Relaxed structures from a DFT study of these cases:
- a 2-atom Co cluster on hydroxylated monoclinic HfO2(-111), with 2.3 terminal OH and 2.3 bridging OH per nm²
- a single Co adatom on hydroxylated monoclinic HfO2(-111), with 2.3 terminal OH and 2.3 bridging OH per nm²
- a 3-atom Co cluster on hydroxylated monoclinic HfO2(-111), with 2.3 terminal OH and 2.3 bridging OH per nm²
- a 4-atom Co cluster on hydroxylated monoclinic HfO2(-111), with 2.3 terminal OH and 2.3 bridging OH per nm²
- a 5-atom Co cluster on hydroxylated monoclinic HfO2(-111), with 2.3 terminal OH and 2.3 bridging OH per nm²
- a 6-atom Co cluster on hydroxylated monoclinic HfO2(-111), with 2.3 terminal OH and 2.3 bridging OH per nm²

They can include metastable forms and reference structures, such as a clean host or a free molecule. Learned potentials proposed many of the starting structures, and made any amorphous part.

A slab (Co6H12Hf36O78, net moment 12 μB), relaxed in r2SCAN+rVV10 with the first 45 atoms held:
132
Lattice="11.8704 0 0 -4.9449 11.0328 0 0 0 29.8" pbc="T T F"
H 5.752 0.768 2.002
H 0.146 4.445 2.002
H 6.412 8.123 2.002
O 6.536 0.736 2.554
O 0.931 4.414 2.554
O 7.197 8.091 2.554
H 7.313 2.318 2.788
H 1.708 5.995 2.788
H -3.897 9.673 2.788
O 7.826 3.063 3.194
O 2.221 6.74 3.194
O -3.384 10.418 3.194
O 10.59 0.437 3.717
O 4.985 4.115 3.717
O -0.62 7.792 3.717
O 4.18 0.523 3.891
O -1.425 4.201 3.891
O 4.84 7.878 3.891
O 1.743 1.993 4.308
Hf 9.5 2.306 4.263
O 8.008 5.67 4.308
Hf 3.895 5.984 4.263
O 2.403 9.348 4.308
Hf -1.71 9.662 4.263
Hf 6.26 0.164 4.484
O 8.253 0.694 4.527
Hf 3.756 2.563 4.467
Hf 0.655 3.842 4.484
O 2.648 4.372 4.527
Hf -1.849 6.241 4.467
Hf 6.92 7.519 4.484
O -2.957 8.05 4.527
Hf 4.416 9.918 4.467
Hf 0.508 0.409 4.787
Hf 6.773 4.087 4.787
Hf 1.168 7.764 4.787
O 5.818 2.115 5.187
O 0.212 5.793 5.187
O 6.478 9.47 5.187
O -0.556 2.245 5.378
O 5.71 5.923 5.378
O 0.105 9.6 5.378
O 8.502 3.201 5.728
O 2.897 6.879 5.728
O -2.708 10.556 5.728
O 3.698 2.771 6.43
O -1.901 6.455 6.438
O 4.369 10.15 6.431
O 6.611 0.153 6.808
O 1.018 3.838 6.792
O 7.28 7.5 6.78
O 0.196 0.294 6.946
O 6.479 3.99 6.939
O 0.865 7.653 6.949
Hf 5.475 1.986 7.315
Hf -0.106 5.659 7.29
Hf 6.155 9.331 7.291
Hf -0.265 2.287 7.53
Hf 5.995 5.966 7.541
O 4.22 0.402 7.626
O -1.381 4.092 7.577
O 4.875 7.771 7.565
Hf 0.386 9.639 7.584
O 9.64 1.683 7.708
Hf 8.516 3.507 7.741
O 4.021 5.37 7.693
Hf 2.905 7.179 7.742
O -1.587 9.013 7.674
Hf -2.699 10.818 7.761
Hf 8.361 0.121 7.979
Hf 2.779 3.797 8.001
Hf -2.857 7.475 7.999
O 1.769 1.783 8.319
O 2.446 9.161 8.334
O 8.036 5.486 8.358
O 7.253 1.973 8.509
O 1.621 5.64 8.538
O -4.002 9.283 8.517
O 4.541 2.999 8.833
O -1.062 6.622 8.875
O 5.185 10.293 8.867
O -0.257 2.624 9.577
O 6.018 6.343 9.567
O 0.363 9.82 9.619
O 8.858 3.553 9.904
O 3.224 7.201 9.902
O -2.425 10.792 9.89
O 8.038 0.004 10.089
O 2.401 3.701 10.096
O -3.152 7.38 10.116
Hf 1.484 1.664 10.413
Hf 7.759 5.417 10.49
Hf 2.128 9.022 10.466
O 5.687 1.38 10.794
Hf 7.593 1.97 10.771
O 6.547 3.838 10.836
Hf 2.02 5.618 10.798
Hf -1.083 6.884 10.826
Hf 5.099 10.57 10.818
O 0.147 0.157 10.925
Hf 4.562 3.276 10.875
Hf -3.594 9.319 10.895
Hf -1.287 3.471 11.04
O 0.033 5.052 10.979
O 0.929 7.415 10.987
O 6.288 8.81 10.962
Hf 5.016 7.19 11.055
O 3.35 1.661 11.15
Hf -0.602 10.836 11.175
O 4.071 5.317 11.443
O 9.616 1.584 11.464
O -1.498 8.841 11.514
O -2.346 5.356 11.591
O 3.906 9.01 11.565
O 6.666 6.36 12.109
O 1.195 9.981 12.064
O 0.324 2.579 12.207
H 7.156 7.088 12.557
H 0.924 3.195 12.664
H 1.626 10.524 12.733
Co 0.992 0.664 12.841
O 7.211 1.944 12.858
O 2.014 5.181 12.891
O -3.663 8.478 12.908
Co 3.13 1.594 13.13
H -2.997 7.814 13.12
Co -2.297 10.099 13.13
Co 3.518 3.927 13.304
H 1.204 5.238 13.406
H 7.947 1.996 13.474
Co 5.308 2.3 13.477
Co 4.403 0.214 14.273

A slab (Co6H12Hf36O78, net moment 10 μB), relaxed in PBEsol with the first 45 atoms held:
132
Lattice="11.8704 0 0 -4.9449 11.0328 0 0 0 29.8" pbc="T T F"
H 5.752 0.768 2.002
H 0.146 4.445 2.002
H 6.412 8.123 2.002
O 6.536 0.736 2.554
O 0.931 4.414 2.554
O 7.197 8.091 2.554
H 7.313 2.318 2.788
H 1.708 5.995 2.788
H -3.897 9.673 2.788
O 7.826 3.063 3.194
O 2.221 6.74 3.194
O -3.384 10.418 3.194
O 10.59 0.437 3.717
O 4.985 4.115 3.717
O -0.62 7.792 3.717
O 4.18 0.523 3.891
O -1.425 4.201 3.891
O 4.84 7.878 3.891
O 1.743 1.993 4.308
Hf 9.5 2.306 4.263
O 8.008 5.67 4.308
Hf 3.895 5.984 4.263
O 2.403 9.348 4.308
Hf -1.71 9.662 4.263
Hf 6.26 0.164 4.484
O 8.253 0.694 4.527
Hf 3.756 2.563 4.467
Hf 0.655 3.842 4.484
O 2.648 4.372 4.527
Hf -1.849 6.241 4.467
Hf 6.92 7.519 4.484
O -2.957 8.05 4.527
Hf 4.416 9.918 4.467
Hf 0.508 0.409 4.787
Hf 6.773 4.087 4.787
Hf 1.168 7.764 4.787
O 5.818 2.115 5.187
O 0.212 5.793 5.187
O 6.478 9.47 5.187
O -0.556 2.245 5.378
O 5.71 5.923 5.378
O 0.105 9.6 5.378
O 8.502 3.201 5.728
O 2.897 6.879 5.728
O -2.708 10.556 5.728
O 3.706 2.787 6.438
O -1.892 6.485 6.433
O 4.35 10.123 6.428
O 6.623 0.168 6.798
O 1.015 3.825 6.776
O 7.275 7.501 6.809
O 0.215 0.31 6.934
O 6.477 3.98 6.944
O 0.86 7.656 6.945
Hf 5.494 1.978 7.286
Hf -0.112 5.647 7.285
Hf 6.131 9.336 7.306
Hf -0.268 2.29 7.533
O -1.395 4.092 7.544
Hf 0.407 9.649 7.549
O 4.225 0.412 7.581
Hf 5.998 5.963 7.571
O 4.877 7.755 7.632
O 9.626 1.699 7.716
Hf 8.506 3.498 7.737
O 4.02 5.351 7.69
O -1.557 9.033 7.729
Hf -2.697 10.854 7.739
Hf 2.888 7.16 7.758
Hf 8.378 0.116 8.02
Hf 2.747 3.813 8.003
Hf -2.845 7.474 7.993
O 1.767 1.808 8.343
O 8.073 5.476 8.345
O 2.414 9.154 8.349
O 7.218 1.979 8.546
O 1.604 5.605 8.505
O -3.946 9.316 8.497
O 5.197 10.349 8.805
O 4.535 2.951 8.869
O -1.084 6.589 8.88
O -0.234 2.717 9.55
O 6.038 6.153 9.596
O 0.405 9.988 9.61
O 8.804 3.55 9.917
O 3.137 7.148 9.877
O -2.349 10.909 9.894
O 8.019 0.058 10.106
O 2.413 3.685 10.121
O -3.175 7.346 10.119
Hf 1.504 1.738 10.461
Hf 7.754 5.359 10.471
Hf 2.09 9.011 10.497
O 0.28 0.16 10.739
O 6.377 8.695 10.748
Hf 7.61 1.957 10.806
Hf 4.493 3.195 10.818
Hf -1.137 6.889 10.828
Hf -3.615 9.332 10.766
Hf 5.238 10.641 10.85
Hf 2.047 5.656 10.9
O 0.823 7.482 10.908
O 5.636 1.384 10.959
Hf -1.244 3.529 11.039
O 0.051 5.109 11.047
Hf 4.947 7.166 11.039
O 6.537 3.771 11.099
O 4.02 9.033 11.078
Hf -0.648 10.836 11.062
O 4.126 5.148 11.319
O 9.659 1.69 11.476
O -1.581 8.93 11.456
O 3.252 1.657 11.574
O -2.355 5.344 11.579
O 0.318 2.558 12.125
O 6.617 6.229 12.281
O 0.981 10.086 12.317
H 6.251 5.351 12.529
H 1.568 10.867 12.542
H -0.023 1.792 12.647
O -3.924 9.586 12.845
O 7.597 1.402 12.881
O 2.075 5.382 12.962
Co 4.102 9.151 13.012
Co 9.352 0.399 13.159
Co 3.226 6.881 13.228
Co 2.004 8.659 13.209
Co 6.1 10.01 13.433
H 6.924 1.625 13.544
H 1.281 5.251 13.504
Co 5.472 7.461 13.488
H -3.213 9.35 13.463

A slab (Co6H12Hf36O78, net moment 10 μB), relaxed in rev-vdW-DF2 with the first 45 atoms held:
132
Lattice="11.8704 0 0 -4.9449 11.0328 0 0 0 29.8" pbc="T T F"
H 5.752 0.768 2.002
H 0.146 4.445 2.002
H 6.412 8.123 2.002
O 6.536 0.736 2.554
O 0.931 4.414 2.554
O 7.197 8.091 2.554
H 7.313 2.318 2.788
H 1.708 5.995 2.788
H -3.897 9.673 2.788
O 7.826 3.063 3.194
O 2.221 6.74 3.194
O -3.384 10.418 3.194
O 10.59 0.437 3.717
O 4.985 4.115 3.717
O -0.62 7.792 3.717
O 4.18 0.523 3.891
O -1.425 4.201 3.891
O 4.84 7.878 3.891
O 1.743 1.993 4.308
Hf 9.5 2.306 4.263
O 8.008 5.67 4.308
Hf 3.895 5.984 4.263
O 2.403 9.348 4.308
Hf -1.71 9.662 4.263
Hf 6.26 0.164 4.484
O 8.253 0.694 4.527
Hf 3.756 2.563 4.467
Hf 0.655 3.842 4.484
O 2.648 4.372 4.527
Hf -1.849 6.241 4.467
Hf 6.92 7.519 4.484
O -2.957 8.05 4.527
Hf 4.416 9.918 4.467
Hf 0.508 0.409 4.787
Hf 6.773 4.087 4.787
Hf 1.168 7.764 4.787
O 5.818 2.115 5.187
O 0.212 5.793 5.187
O 6.478 9.47 5.187
O -0.556 2.245 5.378
O 5.71 5.923 5.378
O 0.105 9.6 5.378
O 8.502 3.201 5.728
O 2.897 6.879 5.728
O -2.708 10.556 5.728
O -1.897 6.481 6.448
O 4.347 10.124 6.444
O 3.701 2.782 6.453
O 6.628 0.164 6.814
O 1.02 3.825 6.793
O 7.279 7.503 6.823
O 0.209 0.304 6.955
O 6.473 3.976 6.964
O 0.858 7.651 6.964
Hf 5.496 1.98 7.307
Hf -0.11 5.652 7.308
Hf 6.132 9.339 7.329
O 4.222 0.41 7.603
Hf -0.267 2.287 7.559
O -1.396 4.091 7.569
Hf 5.998 5.961 7.603
O 4.874 7.754 7.648
Hf 0.402 9.645 7.57
O 9.626 1.688 7.73
O 4.02 5.34 7.708
O -1.564 9.026 7.737
Hf 8.505 3.494 7.757
Hf 2.892 7.15 7.777
Hf -2.7 10.847 7.759
Hf 2.746 3.799 8.035
Hf -2.848 7.464 8.022
Hf 8.377 0.107 8.051
O 1.769 1.8 8.376
O 8.069 5.474 8.372
O 2.415 9.146 8.381
O 1.604 5.602 8.547
O -3.957 9.309 8.541
O 7.216 1.969 8.582
O 4.54 2.941 8.909
O -1.079 6.592 8.919
O 5.192 10.326 8.863
O -0.239 2.701 9.589
O 6.027 6.163 9.64
O 0.391 9.969 9.643
O 8.812 3.55 9.947
O 3.159 7.154 9.922
O -2.347 10.897 9.931
O 8.011 0.033 10.157
O 2.412 3.67 10.166
O -3.179 7.339 10.166
Hf 1.501 1.725 10.512
Hf 7.749 5.357 10.518
Hf 2.102 9.003 10.521
O 0.267 0.148 10.798
O 6.359 8.687 10.833
Hf -3.622 9.322 10.828
Hf 7.613 1.95 10.857
Hf 4.494 3.18 10.872
Hf -1.132 6.881 10.883
Hf 5.218 10.62 10.924
O 5.64 1.362 11.009
Hf 2.051 5.644 10.96
O 0.834 7.48 10.975
Hf -1.247 3.518 11.094
O 6.538 3.761 11.136
O 0.053 5.098 11.07
Hf 4.944 7.152 11.142
Hf -0.651 10.817 11.12
O 3.986 9.026 11.255
O 4.135 5.133 11.369
O 9.666 1.667 11.5
O -1.58 8.914 11.522
O 3.245 1.636 11.648
O -2.357 5.332 11.648
O 0.335 2.569 12.195
O 6.657 6.219 12.341
O 1.006 10.048 12.36
H 1.573 10.823 12.615
H 6.341 5.347 12.66
H 0.031 1.826 12.765
O -3.893 9.604 12.919
O 7.616 1.485 12.959
O 2.062 5.307 13.021
Co 4.107 9.15 13.223
Co 9.362 0.433 13.291
Co 1.987 8.606 13.347
Co 3.221 6.82 13.364
H -3.186 9.326 13.526
H 6.907 1.673 13.594
H 1.281 5.098 13.558
Co 5.479 7.43 13.628
Co 6.126 10.067 13.565

A slab (Co6H12Hf36O78, net moment 12 μB), relaxed in PBEsol with the first 45 atoms held:
132
Lattice="11.8704 0 0 -4.9449 11.0328 0 0 0 29.8" pbc="T T F"
H 5.752 0.768 2.002
H 0.146 4.445 2.002
H 6.412 8.123 2.002
O 6.536 0.736 2.554
O 0.931 4.414 2.554
O 7.197 8.091 2.554
H 7.313 2.318 2.788
H 1.708 5.995 2.788
H -3.897 9.673 2.788
O 7.826 3.063 3.194
O 2.221 6.74 3.194
O -3.384 10.418 3.194
O 10.59 0.437 3.717
O 4.985 4.115 3.717
O -0.62 7.792 3.717
O 4.18 0.523 3.891
O -1.425 4.201 3.891
O 4.84 7.878 3.891
O 1.743 1.993 4.308
Hf 9.5 2.306 4.263
O 8.008 5.67 4.308
Hf 3.895 5.984 4.263
O 2.403 9.348 4.308
Hf -1.71 9.662 4.263
Hf 6.26 0.164 4.484
O 8.253 0.694 4.527
Hf 3.756 2.563 4.467
Hf 0.655 3.842 4.484
O 2.648 4.372 4.527
Hf -1.849 6.241 4.467
Hf 6.92 7.519 4.484
O -2.957 8.05 4.527
Hf 4.416 9.918 4.467
Hf 0.508 0.409 4.787
Hf 6.773 4.087 4.787
Hf 1.168 7.764 4.787
O 5.818 2.115 5.187
O 0.212 5.793 5.187
O 6.478 9.47 5.187
O -0.556 2.245 5.378
O 5.71 5.923 5.378
O 0.105 9.6 5.378
O 8.502 3.201 5.728
O 2.897 6.879 5.728
O -2.708 10.556 5.728
O 3.684 2.779 6.429
O -1.879 6.458 6.446
O 4.369 10.156 6.426
O 6.607 0.163 6.785
O 1.022 3.843 6.817
O 7.289 7.512 6.79
O 0.2 0.301 6.931
O 6.474 3.991 6.945
O 0.872 7.642 6.955
Hf 5.46 1.986 7.302
Hf -0.091 5.649 7.302
Hf 6.152 9.332 7.282
Hf -0.267 2.293 7.54
O 4.87 7.781 7.534
Hf 0.397 9.64 7.545
O 4.212 0.388 7.581
O -1.383 4.096 7.585
Hf 5.996 5.979 7.573
O 9.631 1.701 7.703
Hf 8.5 3.514 7.74
O 4.024 5.369 7.713
O -1.575 9.012 7.704
Hf -2.703 10.828 7.742
Hf 2.911 7.182 7.752
Hf 8.353 0.141 7.963
Hf 2.792 3.79 8.038
Hf -2.846 7.463 7.998
O 8.045 5.487 8.348
O 2.426 9.187 8.321
O 1.735 1.766 8.351
O 7.227 1.972 8.504
O -3.985 9.303 8.508
O 1.646 5.629 8.598
O 4.489 2.903 8.84
O 5.193 10.356 8.833
O -1.035 6.588 8.912
O -0.269 2.625 9.597
O 6.045 6.386 9.561
O 0.385 9.889 9.586
O 8.812 3.535 9.902
O 3.254 7.336 9.871
O -2.398 10.859 9.895
O 8.019 0.041 10.065
O 2.392 3.59 10.133
O -3.145 7.374 10.09
Hf 1.486 1.65 10.453
Hf 7.69 5.426 10.483
Hf 2.156 9.073 10.468
Hf 7.551 1.987 10.739
O 5.575 1.361 10.797
O 6.492 3.81 10.835
Hf 2.119 5.691 10.824
O 6.248 8.828 10.808
Hf -3.624 9.289 10.803
Hf 5.143 10.626 10.781
Hf 4.46 3.206 10.922
Hf -1.072 6.894 10.855
O 0.231 0.129 11.013
Hf -1.321 3.488 11.037
O 4.189 5.234 10.994
O 0.941 7.461 10.979
Hf 4.969 7.255 11.13
Hf -0.6 10.776 11.088
O 0.137 5.029 11.184
O -1.526 8.893 11.444
O 9.573 1.627 11.472
O -2.332 5.352 11.513
O 3.92 9.176 11.564
O 3.112 1.383 11.731
O 6.697 6.429 12.084
O 1.101 10.031 12.134
O 0.249 2.548 12.183
H 7.226 7.192 12.501
O 3.432 6.767 12.603
H 1.573 10.759 12.595
O 7.984 8.667 12.728
H 0.079 1.816 12.801
O 7.155 1.879 12.837
Co 1.467 4.029 12.757
Co 3.738 4.796 13.062
H 3.039 7.4 13.228
H -3.068 8.605 13.248
Co 3.361 2.542 13.273
H 7.932 1.885 13.422
Co 5.566 2.962 13.355
Co 2.274 3.947 14.74
Co 4.453 3.801 15.032

A slab (Co6H12Hf36O78, net moment 12 μB), relaxed in rev-vdW-DF2 with the first 45 atoms held:
132
Lattice="11.8704 0 0 -4.9449 11.0328 0 0 0 29.8" pbc="T T F"
H 5.752 0.768 2.002
H 0.146 4.445 2.002
H 6.412 8.123 2.002
O 6.536 0.736 2.554
O 0.931 4.414 2.554
O 7.197 8.091 2.554
H 7.313 2.318 2.788
H 1.708 5.995 2.788
H -3.897 9.673 2.788
O 7.826 3.063 3.194
O 2.221 6.74 3.194
O -3.384 10.418 3.194
O 10.59 0.437 3.717
O 4.985 4.115 3.717
O -0.62 7.792 3.717
O 4.18 0.523 3.891
O -1.425 4.201 3.891
O 4.84 7.878 3.891
O 1.743 1.993 4.308
Hf 9.5 2.306 4.263
O 8.008 5.67 4.308
Hf 3.895 5.984 4.263
O 2.403 9.348 4.308
Hf -1.71 9.662 4.263
Hf 6.26 0.164 4.484
O 8.253 0.694 4.527
Hf 3.756 2.563 4.467
Hf 0.655 3.842 4.484
O 2.648 4.372 4.527
Hf -1.849 6.241 4.467
Hf 6.92 7.519 4.484
O -2.957 8.05 4.527
Hf 4.416 9.918 4.467
Hf 0.508 0.409 4.787
Hf 6.773 4.087 4.787
Hf 1.168 7.764 4.787
O 5.818 2.115 5.187
O 0.212 5.793 5.187
O 6.478 9.47 5.187
O -0.556 2.245 5.378
O 5.71 5.923 5.378
O 0.105 9.6 5.378
O 8.502 3.201 5.728
O 2.897 6.879 5.728
O -2.708 10.556 5.728
O 3.681 2.778 6.446
O 4.364 10.151 6.44
O -1.885 6.457 6.461
O 6.611 0.162 6.799
O 1.026 3.842 6.833
O 7.293 7.508 6.806
O 0.197 0.297 6.948
O 6.469 3.985 6.965
O 0.869 7.636 6.976
Hf 5.461 1.989 7.325
Hf -0.093 5.651 7.326
Hf 6.153 9.334 7.303
O 4.211 0.386 7.604
Hf -0.268 2.289 7.564
O -1.385 4.093 7.611
Hf 5.996 5.975 7.6
O 4.868 7.778 7.563
Hf 0.396 9.637 7.571
O 9.628 1.692 7.713
O 4.023 5.358 7.737
O -1.575 9.004 7.721
Hf 8.498 3.506 7.758
Hf 2.909 7.174 7.773
Hf -2.704 10.821 7.761
Hf 8.351 0.129 7.992
Hf -2.849 7.455 8.032
Hf 2.788 3.775 8.072
O 1.738 1.762 8.381
O 8.048 5.479 8.38
O 2.426 9.18 8.352
O 7.223 1.965 8.543
O -3.988 9.298 8.543
O 1.641 5.618 8.641
O 4.492 2.894 8.889
O 5.198 10.351 8.873
O -1.036 6.581 8.956
O -0.276 2.605 9.635
O 6.04 6.37 9.602
O 0.377 9.879 9.629
O 8.821 3.525 9.938
O 3.256 7.328 9.913
O -2.391 10.851 9.934
O 8.015 0.032 10.109
O -3.151 7.365 10.145
O 2.388 3.578 10.192
Hf 1.487 1.639 10.499
Hf 7.693 5.412 10.527
Hf 2.156 9.064 10.517
Hf 7.553 1.976 10.799
Hf 5.143 10.617 10.835
O 5.578 1.352 10.867
O 6.49 3.799 10.87
Hf 2.111 5.672 10.885
Hf -1.076 6.88 10.915
O 6.248 8.807 10.855
Hf -3.625 9.279 10.88
Hf 4.462 3.199 10.986
O 0.939 7.45 11.036
O 0.231 0.12 11.068
Hf -1.32 3.474 11.095
O 4.183 5.223 11.05
Hf -0.605 10.765 11.149
O 0.125 5.019 11.223
Hf 4.961 7.244 11.188
O 9.58 1.611 11.536
O -1.527 8.882 11.514
O -2.345 5.336 11.593
O 3.914 9.173 11.635
O 3.109 1.382 11.8
O 0.269 2.539 12.249
O 6.686 6.391 12.159
O 1.097 10.002 12.207
H 7.204 7.116 12.616
O 3.427 6.772 12.68
H 1.582 10.689 12.709
O -3.894 8.731 12.829
H 0.092 1.806 12.864
O 7.192 1.897 12.916
Co 1.454 4.048 12.908
Co 3.749 4.798 13.187
H 3.041 7.417 13.298
Co 3.387 2.532 13.386
H -3.096 8.694 13.381
H 7.976 1.891 13.492
Co 5.575 2.931 13.509
Co 2.321 3.918 14.893
Co 4.545 3.947 15.172
